First-principles data

Compound & System & Functional & Remark & Result \\
\hline
the reaction SiHF* → SiH* + F* on Rh(211) & - & harmonic transition-state theory on rev-vdW-DF2 & this method missed its lab check on barriers & log10(k_f/s⁻¹) at 200 °C 0.7; log10(k_f/s⁻¹) at 300 °C 2.8; log10(k_f/s⁻¹) at 400 °C 4.3; base-10 logarithm of the per-site reverse rate constant in s⁻¹ at 300 °C and unit coverages 4.4 \\
the reaction SiI* + H* → HI* + Si* on Si-terminated tetragonal WSi2(112) & - & harmonic transition-state theory on optB88-vdW//rev-vdW-DF2 & the same calculation in rev-vdW-DF2 missed its lab check on barriers; only an estimate, as no saddle converged & log₁₀(k_1/s⁻¹), forward step, per site with θ = 1 for each adsorbed reactant, T = 200 °C -0.6; log₁₀(k_1/s⁻¹), forward step, per site with θ = 1 for each adsorbed reactant, T = 300 °C 2.0; log₁₀(k_1/s⁻¹), forward step, per site with θ = 1 for each adsorbed reactant, T = 400 °C 3.9; base-10 logarithm of the per-site reverse rate constant in s⁻¹ at 300 °C and unit coverages 13.0 \\
the reaction CH2CC* → CH2C* + C* on Ru/Si-terminated CsCl-type RuSi(110) & - & harmonic transition-state theory on rev-vdW-DF2 & this method missed its lab check on barriers & log10(k_f/s⁻¹) at 200 °C -3.0; log10(k_f/s⁻¹) at 300 °C -0.3; log10(k_f/s⁻¹) at 400 °C 1.6; base-10 logarithm of the per-site reverse rate constant in s⁻¹ at 300 °C and unit coverages 1.0 \\
*CH2CCH → *CHCCH + *H over Mo(111) & - & harmonic transition-state theory on r²SCAN+rVV10//rev-vdW-DF2 & the same calculation in rev-vdW-DF2 missed its lab check on barriers & log10(k_f/s⁻¹) at 200 °C 7.2; log10(k_f/s⁻¹) at 300 °C 8.3; log10(k_f/s⁻¹) at 400 °C 9.0; base-10 logarithm of the per-site reverse rate constant in s⁻¹ at 300 °C and unit coverages 6.1 \\
elementary step CH3C(C)N* → CH3CC* + N* at the Al/Ni-terminated (110) surface of NiAl & - & harmonic transition-state theory on RPBE//rev-vdW-DF2 & - & log10(k_f/s⁻¹) at 200 °C 1.4; log10(k_f/s⁻¹) at 300 °C 3.6; log10(k_f/s⁻¹) at 400 °C 5.2; base-10 logarithm of the per-site reverse rate constant in s⁻¹ at 300 °C and unit coverages 3.7 \\
elementary step Ir(C2H4)2* → Ir(C2H4)* + C2H4* on Si-terminated IrSi(011) (b < a < c setting) & - & harmonic transition-state theory on rev-vdW-DF2 & this method missed its lab check on barriers; only an estimate, as no saddle converged & log10(k_f/s⁻¹) at 200 °C 2.0; log10(k_f/s⁻¹) at 300 °C 4.4; log10(k_f/s⁻¹) at 400 °C 6.0; base-10 logarithm of the per-site reverse rate constant in s⁻¹ at 300 °C and unit coverages 5.4 \\
the reaction Ru(EtCp)(dmpd)* + O* → Ru(dmpd)* + cyclo[C(CH2CH3)(O)CHCHCHCH]* on Ru(0001) & dmpd: 2,4-dimethylpentadienyl & harmonic transition-state theory on r²SCAN+rVV10//rev-vdW-DF2 & the same calculation in rev-vdW-DF2 missed its lab check on barriers; an adsorbed state has a lower form, perhaps behind a barrier; a lower path, on which other bonds change too, may exist; a lower minimum lies just before the saddle; only an estimate, as no saddle converged & log₁₀(k_1/s⁻¹), forward step, per site with θ = 1 for each adsorbed reactant, T = 200 °C -13.2; log₁₀(k_1/s⁻¹), forward step, per site with θ = 1 for each adsorbed reactant, T = 300 °C -8.4; log₁₀(k_1/s⁻¹), forward step, per site with θ = 1 for each adsorbed reactant, T = 400 °C -5.1 \\
Co(CO)(NO)* fragmentation step giving Co(NO)* + CO* on an Co(0001) slab & - & harmonic transition-state theory on r²SCAN+rVV10//rev-vdW-DF2 & the same calculation in rev-vdW-DF2 missed its lab check on barriers; a ligand is bound by another atom than usual & log10(k_f/s⁻¹) at 200 °C 11.4; log10(k_f/s⁻¹) at 300 °C 11.7; log10(k_f/s⁻¹) at 400 °C 12.0; base-10 logarithm of the per-site reverse rate constant in s⁻¹ at 300 °C and unit coverages 12.6 \\
step SiH2N(C(CH3)(NCH(CH3)2))(CH(CH3)2)(ad) → MeC(NiPr)2(ad) + SiH2(ad) at the Ni-terminated (100) face of δ-phase Ni2Si (axis convention b < a < c) & iPr-amd: N,N'-diisopropylacetamidinate & harmonic transition-state theory on r²SCAN+rVV10//rev-vdW-DF2 & the same calculation in rev-vdW-DF2 missed its lab check on barriers & log10(k_f/s⁻¹) at 200 °C 5.7; log10(k_f/s⁻¹) at 300 °C 6.9; log10(k_f/s⁻¹) at 400 °C 7.7; base-10 logarithm of the per-site reverse rate constant in s⁻¹ at 300 °C and unit coverages 8.1 \\
transfer of the (CH3)3CN ligand from adsorbed W((CH3)3CN) to the W(110) surface, giving W* and (CH3)3CN* & - & harmonic transition-state theory on optB88-vdW//rev-vdW-DF2 & the same calculation in rev-vdW-DF2 missed its lab check on barriers; a bond is so stretched that an adsorbate may be little more than its pieces; a ligand is bound by another atom than usual; the saddle has no imaginary mode on a rigid slab; the path may not begin at the reactant's pose & log10(k_f/s⁻¹) at 200 °C 4.2; log10(k_f/s⁻¹) at 300 °C 5.7; log10(k_f/s⁻¹) at 400 °C 6.6 \\
the reaction C2H5* → CH3* + CH2* on Co/Si-terminated CoSi(100) & - & harmonic transition-state theory on RPBE//rev-vdW-DF2 & - & log10(k_f/s⁻¹) at 200 °C -1.6; log10(k_f/s⁻¹) at 300 °C 0.9; log10(k_f/s⁻¹) at 400 °C 2.7; base-10 logarithm of the per-site reverse rate constant in s⁻¹ at 300 °C and unit coverages 3.3 \\
surface reaction CH4(ads) → CH3(ads) + H(ads) on the Mo/N-terminated (001) plane of β-Mo2N & - & harmonic transition-state theory on optB88-vdW//rev-vdW-DF2 & the same calculation in rev-vdW-DF2 missed its lab check on barriers & log10(k_f/s⁻¹) at 200 °C 3.9; log10(k_f/s⁻¹) at 300 °C 5.2; log10(k_f/s⁻¹) at 400 °C 6.1; base-10 logarithm of the per-site reverse rate constant in s⁻¹ at 300 °C and unit coverages 5.8; log10 of the reaction probability per incident gas molecule at 300 °C -6.4 \\
I atom transfer from adsorbed SiI3CH2CHCH2 to the Si-terminated NiSi2(111) surface, leaving SiI2CH2CHCH2* & - & harmonic transition-state theory on optB88-vdW//rev-vdW-DF2 & the same calculation in rev-vdW-DF2 missed its lab check on barriers & log10(k_f/s⁻¹) at 200 °C 7.0; log10(k_f/s⁻¹) at 300 °C 8.1; log10(k_f/s⁻¹) at 400 °C 8.8; base-10 logarithm of the per-site reverse rate constant in s⁻¹ at 300 °C and unit coverages -2.2; log10 of the reaction probability per incident gas molecule at 300 °C -0.3 \\
elementary step CH3N* → CH2N* + H* at the Al/Co-terminated (110) surface of CoAl & - & harmonic transition-state theory on RPBE//rev-vdW-DF2 & - & log10(k_f/s⁻¹) at 200 °C 8.3; log10(k_f/s⁻¹) at 300 °C 9.0; log10(k_f/s⁻¹) at 400 °C 9.5; base-10 logarithm of the per-site reverse rate constant in s⁻¹ at 300 °C and unit coverages 5.6 \\
the reaction CHC* → C2* + H* on Al-terminated Al3Ti(110) & - & harmonic transition-state theory on rev-vdW-DF2 & this method missed its lab check on barriers & log10(k_f/s⁻¹) at 200 °C 2.6; log10(k_f/s⁻¹) at 300 °C 4.5; log10(k_f/s⁻¹) at 400 °C 5.9; base-10 logarithm of the per-site reverse rate constant in s⁻¹ at 300 °C and unit coverages 7.6 \\
the reaction CNH2* → NH2* + C* on N/Ti-terminated TiN(100) & - & harmonic transition-state theory on optB88-vdW//rev-vdW-DF2 & the same calculation in rev-vdW-DF2 missed its lab check on barriers & log10(k_f/s⁻¹) at 200 °C 7.8; log10(k_f/s⁻¹) at 300 °C 8.9; log10(k_f/s⁻¹) at 400 °C 9.6; base-10 logarithm of the per-site reverse rate constant in s⁻¹ at 300 °C and unit coverages 6.3 \\
NH* + * → H* + N* on Ni/Si-terminated NiSi(111), with * a surface site & - & harmonic transition-state theory on rev-vdW-DF2 & this method missed its lab check on barriers & log10(k_f/s⁻¹) at 200 °C -1.1; log10(k_f/s⁻¹) at 300 °C 1.4; log10(k_f/s⁻¹) at 400 °C 3.1; base-10 logarithm of the per-site reverse rate constant in s⁻¹ at 300 °C and unit coverages 2.1 \\
*CH3NHCH2 → *CH3NHCH + *H over Ni(111) & - & harmonic transition-state theory on r²SCAN+rVV10//rev-vdW-DF2 & the same calculation in rev-vdW-DF2 missed its lab check on barriers & log10(k_f/s⁻¹) at 200 °C 7.7; log10(k_f/s⁻¹) at 300 °C 8.6; log10(k_f/s⁻¹) at 400 °C 9.2; base-10 logarithm of the per-site reverse rate constant in s⁻¹ at 300 °C and unit coverages 8.0 \\
cyclo[CH2CH2CH2CH2CH2CH]* → cyclo[CH2CH2CH2CH2CHCH]* + H* on Si-terminated C54-TiSi2(111) & - & harmonic transition-state theory on rev-vdW-DF2 & this method missed its lab check on barriers & log10(k_f/s⁻¹) at 200 °C -0.7; log10(k_f/s⁻¹) at 300 °C 1.6; log10(k_f/s⁻¹) at 400 °C 3.3; base-10 logarithm of the per-site reverse rate constant in s⁻¹ at 300 °C and unit coverages 4.5 \\
Cl atom transfer from adsorbed SiClF to the Si-terminated NbSi2(10-12) surface, leaving SiF* & - & harmonic transition-state theory on RPBE//rev-vdW-DF2 & - & log10(k_f/s⁻¹) at 200 °C 9.5; log10(k_f/s⁻¹) at 300 °C 10.0; log10(k_f/s⁻¹) at 400 °C 10.3; base-10 logarithm of the per-site reverse rate constant in s⁻¹ at 300 °C and unit coverages 5.1 \\
splitting of adsorbed MoCl4 into adsorbed MoCl3 and one chlorine adatom on the silicon-terminated (10-11) plane of hexagonal MoSi2 & - & harmonic transition-state theory on RPBE//rev-vdW-DF2 & the surface itself rearranges; the barrier may be too low, as DFT didn't follow the whole path & log10(k_f/s⁻¹) at 200 °C 10.6; log10(k_f/s⁻¹) at 300 °C 10.9; log10(k_f/s⁻¹) at 400 °C 11.1; base-10 logarithm of the per-site reverse rate constant in s⁻¹ at 300 °C and unit coverages 3.9; log10 of the reaction probability per incident gas molecule at 300 °C -1.2 \\
Langmuir–Hinshelwood step cyclo[CCHCHCHCHCH](a) + O(a) → cyclo[CCCHCHCHCH](a) + OH(a) over Ir(111) & - & harmonic transition-state theory on r²SCAN+rVV10//rev-vdW-DF2 & the same calculation in rev-vdW-DF2 missed its lab check on barriers & log₁₀(k_1/s⁻¹), forward step, per site with θ = 1 for each adsorbed reactant, T = 200 °C -3.8; log₁₀(k_1/s⁻¹), forward step, per site with θ = 1 for each adsorbed reactant, T = 300 °C -0.7; log₁₀(k_1/s⁻¹), forward step, per site with θ = 1 for each adsorbed reactant, T = 400 °C 1.4; base-10 logarithm of the per-site reverse rate constant in s⁻¹ at 300 °C and unit coverages 3.5 \\
N atom transfer from adsorbed CCN to the Si-terminated TaSi2(10-12) surface, leaving C2* & - & harmonic transition-state theory on rev-vdW-DF2 & this method missed its lab check on barriers; the surface itself rearranges & log10(k_f/s⁻¹) at 200 °C 0.8; log10(k_f/s⁻¹) at 300 °C 2.9; log10(k_f/s⁻¹) at 400 °C 4.4; base-10 logarithm of the per-site reverse rate constant in s⁻¹ at 300 °C and unit coverages -0.1 \\
Me-amd* + CH3CH2OH* → HMe-amd* + CH3CH2O* on the Cu(111) surface & HMe-amd: N,N'-dimethylacetamidine, Me-amd: N,N'-dimethylacetamidinate & harmonic transition-state theory on RPBE//rev-vdW-DF2 & - & log₁₀(k_1/s⁻¹), forward step, per site with θ = 1 for each adsorbed reactant, T = 200 °C 8.3; log₁₀(k_1/s⁻¹), forward step, per site with θ = 1 for each adsorbed reactant, T = 300 °C 8.7; log₁₀(k_1/s⁻¹), forward step, per site with θ = 1 for each adsorbed reactant, T = 400 °C 9.1; base-10 logarithm of the per-site reverse rate constant in s⁻¹ at 300 °C and unit coverages 8.9 \\
bond scission of adsorbed Al(CH3)ClF that gives AlClF* and CH3* on the Al-terminated (110) surface of Al3Ta & - & harmonic transition-state theory on RPBE//rev-vdW-DF2 & - & log10(k_f/s⁻¹) at 200 °C 2.4; log10(k_f/s⁻¹) at 300 °C 4.1; log10(k_f/s⁻¹) at 400 °C 5.3; base-10 logarithm of the per-site reverse rate constant in s⁻¹ at 300 °C and unit coverages 8.8; log10 of the reaction probability per incident gas molecule at 300 °C -2.6 \\
the reaction Al(N(CH3)2)2Cl* → Al(N(CH3)2)Cl* + N(CH3)2* on Al/Ir-terminated IrAl(110) & - & harmonic transition-state theory on rev-vdW-DF2 & this method missed its lab check on barriers & log10(k_f/s⁻¹) at 200 °C 5.0; log10(k_f/s⁻¹) at 300 °C 6.5; log10(k_f/s⁻¹) at 400 °C 7.6; base-10 logarithm of the per-site reverse rate constant in s⁻¹ at 300 °C and unit coverages 6.4; log10 of the reaction probability per incident gas molecule at 300 °C 0.0 \\
reaction chain-C6* → CCCC* + C2* on Si-terminated PtSi(011) (axes b < a < c) & chain-C6: a chain of bare carbon atoms & harmonic transition-state theory on r²SCAN+rVV10//rev-vdW-DF2 & the same calculation in rev-vdW-DF2 missed its lab check on barriers & log10(k_f/s⁻¹) at 200 °C -7.4; log10(k_f/s⁻¹) at 300 °C -3.9; log10(k_f/s⁻¹) at 400 °C -1.5; base-10 logarithm of the per-site reverse rate constant in s⁻¹ at 300 °C and unit coverages 2.6 \\
H atom transfer from adsorbed CH2CHCHC to the Al-terminated RuAl(100) surface, leaving CHCHCHC* & - & harmonic transition-state theory on RPBE//rev-vdW-DF2 & - & log10(k_f/s⁻¹) at 200 °C 1.0; log10(k_f/s⁻¹) at 300 °C 3.2; log10(k_f/s⁻¹) at 400 °C 4.7; base-10 logarithm of the per-site reverse rate constant in s⁻¹ at 300 °C and unit coverages 5.8 \\
reaction Al(N(CH3)2)(Me-amd)* → Al(N(CH3)2)* + Me-amd* on Al-terminated θ-CuAl2(001) & Me-amd: N,N'-dimethylacetamidinate & harmonic transition-state theory on RPBE//rev-vdW-DF2 & - & log10(k_f/s⁻¹) at 200 °C 9.9; log10(k_f/s⁻¹) at 300 °C 10.5; log10(k_f/s⁻¹) at 400 °C 11.0; base-10 logarithm of the per-site reverse rate constant in s⁻¹ at 300 °C and unit coverages 3.7 \\
the reaction MoO2Cl* → MoO2* + Cl* on Si-terminated Mo3Si(110) & - & harmonic transition-state theory on rev-vdW-DF2 & this method missed its lab check on barriers & log10(k_f/s⁻¹) at 200 °C 9.1; log10(k_f/s⁻¹) at 300 °C 9.8; log10(k_f/s⁻¹) at 400 °C 10.2; base-10 logarithm of the per-site reverse rate constant in s⁻¹ at 300 °C and unit coverages 9.0 \\